Computed values

r2SCAN+U run on CaV(BO3)2 (P-1) finished: maximum phonon frequency = 1407 cm⁻¹, highest LO phonon frequency at Γ = 1406 cm⁻¹, average phonon frequency = 528 cm⁻¹, Debye temperature from the mean phonon frequency = 1013 K, largest phonon DOS gap = 175 cm⁻¹, zero-point energy (ZPE) = 98.2 meV atom⁻¹